compound  space group  case  method  remark  result
Cu3AsSe2S2 (001)  Fmm2, #42  top layer half a plane of Se, then 2 Cu  r²SCAN  -  work function 5.3 eV
Mg2HfO4  C2/m, #12  F substitutional on O, Wyckoff 4i, at 0.16 0 0.32 in direct coordinates  r2SCAN with HSE06 band edges  further charges may be stable  zero phonon line (hole capture at charge 0) 4.85 eV; relaxation energy (hole capture at charge 0) 1.17 eV; mean phonon energy (hole capture at charge 0) 66 meV; lower bound on the Huang Rhys factor (hole capture at charge 0) 17.8; classical barrier to nonradiative capture (hole capture at charge 0) 2.90 eV; emission peak if radiative (hole capture at charge 0) 3.68 eV